| crystal | system | theory | remark | result |
|---|---|---|---|---|
| Ge(100)-p(2×2) (bare surface, buckled dimers) | reaction SiHCl3 → SiHCl2* + Cl*, lateral cell area 1.28 nm², under 10 Pa of gas | transition-state theory on rev-vdW-DF2//r²SCAN+rVV10 | this method missed its lab check on sticking probabilities; a lower path may exist | Arrhenius activation energy of the reaction from the adsorbed state (250 °C) 0.43 eV; log10 of the rate constant of the reaction from the adsorbed state in s⁻¹ (250 °C) 8.0; log10 of the reverse rate constant in s⁻¹ (250 °C) -1.2; log10 of the forward rate per site in s⁻¹, ignoring the reverse reaction (250 °C) -0.8 |
| bare Al(111) surface | reaction Mo(CO)6 → Mo(CO)5* + CO* (dissociative adsorption), 1.10 nm² surface cell | transition-state theory on r²SCAN+rVV10 | this method missed its lab check on barriers | log10 of the rate constant of crossing the barrier in s⁻¹ (from the adsorbed state, 300 °C) 5.4; log10 of the rate constant of crossing the barrier in s⁻¹ (from the adsorbed state, 400 °C) 6.4 |
| 4H-SiC(000-1) with single-bilayer steps and hydrogen passivation everywhere but the reaction site | reaction SiCl2(g) → SiCl2* (addition to dangling bonds; one Si atom bonds to the bare site) at a bare Si atom at a step's edge, neighbouring Si site occupied by H, cell area 2.62 nm² | r²SCAN+rVV10 | - | zero-point correction to the reaction energy (from the separated reactants to the product) 0.05 eV |
| ionizing collision of an electron with a free SbClBr molecule producing SbBr + Cl⁺ + 2e | - | B2GP-PLYP-D3(BJ)//ωB97X-D3(BJ) | not checked against measurements | thermochemical threshold energy at 0 K 16.03 eV |